Simulation summary

NbPtSi [P63mc], on the lattice of HfPtSi by DFT (LDA) → electronic density of states near the Fermi level (within about 0.2 eV) 0.959 states/eV per atom
C1 Cl1 La1 N2 [P21/m, monoclinic] by DFT-PBEsol → static dielectric constant 14.0
ScTiN2 [R-3m] by hybrid DFT (HSE06) → softest optical mode frequency at q = 0 (negative if unstable) 231.3 cm^-1
O8 Sr3 Ta1 V1 [R3m, rhombohedral] by HISS → calculated band gap Eg 6.37 eV
zinc metavanadate [Amm2, orthorhombic], external pressure of 4 GPa by DFT (r2SCAN) → dilatation ΔV/V -5.079 %
Cd3 Se2 Te1 [C222, orthorhombic] by DFT (r2SCAN) → volumetric mass density 5.582 g/cm3, average nearest-neighbor distance 2.691 Å, a-axis lattice constant 6.282 Å, unit-cell edge length b 18.81 Å, lattice constant c 6.270 Å, average distance from the Cd site to its 4 nearest neighbors 2.719 Å
In1 Sn1 [P4/mmm, tetragonal] by hybrid DFT (HSE06) → volume 27.2 Å^3/atom
F6 Rb1 Rh1 [R-3m, rhombohedral] by PET-OMat-S (machine-learned potential) → C44 3.40 GPa, isotropic Poisson ratio (VRH) 0.339, polycrystalline longitudinal sound velocity 2.481 km s⁻¹, S-wave velocity of the polycrystalline material 1.225 km s⁻¹, Debye temperature ΘD from the average sound velocity 158.3 K
Hf2 Ti1 [Cmmm, orthorhombic] by r²SCAN+SOC → electronic density of states near the Fermi level (within about 0.2 eV) 1.781 states/eV per atom
Cd1 Mg1 S1 Se2 Zn1 [Cc, monoclinic], under uniaxial strain of -0.75% in the [010] direction by DFT (r2SCAN) → softest optical mode frequency at q = 0 (negative if unstable) 47.39 cm^-1, average ε∞ 5.301, directionally averaged long-wavelength refractive index 2.302
Pt7Ni2 [P-31m] by hybrid DFT (HSE06) → softest optical mode frequency at q = 0 (negative if unstable) 66.45 cm^-1
B2 O4 S1 Sc2 Se1 [Cm, monoclinic] by DD-PBE0+SOC → calculated band gap Eg 3.26 eV